DFT results

## Ca₂MgIn₆, (101̄0) thin film, ≈11-Å-thick layer with the outermost In substituted by Ga, indices in the ordered crystal's lattice basis
optB88-vdW results
work function Φ: 3.5 eV

## CdZn₇S₆Te₂ (space group P3m1), neutral sulfur-site vacancy (site 3 of 6), periodic cell with 48 atoms
DFT-HSE06 results
calculated largest gap near E_F: 1.308 eV
calculated E_gap (HOMO-LUMO): 1.308 eV